Simulation summary

Formula  Symmetry  System  Method  Remark  Result
Ru  P6₃/mmc, hexagonal  ordered alloy with yttrium at a site fraction x = 1/16 on the ruthenium sublattice, cell formula Ru₁₅Y, SG P-6m2, charge 0, tensile axis [0001], other σij = 0  r²SCAN  not checked against measurements; run without spin, though a magnetic state lies lower at the highest stress; earlier instabilities weren't tested; the pure host has one before its peak  ideal tensile strength (first peak of the true stress) 28.4 GPa; engineering tensile strain at the peak stress 17.5 %; change in the ideal tensile strength from the pure host's -37.6 %
perfect-lattice fcc Cu  -  loaded normal to the (001) plane at 0 K, laterally constrained and unsheared, in its minimal cell (no slip allowed)  GGA-PBEsol  not checked against measurements  ideal tensile strength (the highest normal stress) 28.0 GPa
Mo  Im-3m, cubic  ordered alloy with beryllium at a site fraction x = 1/16 on the molybdenum sublattice, Mo₁₅Be cell in Pm-3m, no net charge, uniaxial-stress tension in [100], other stress components zero  RPBE  not checked against measurements; earlier instabilities weren't tested  ideal tensile strength (first peak of the true stress) 23.1 GPa; engineering tensile strain at the peak stress 12.5 %; change in the ideal tensile strength from the pure host's -15.6 %